Within r2SCAN+rVV10, Tl3Hg3ScO3 [No. 12] is found to have an energy above the convex hull of competing phases of 30 meV per atom.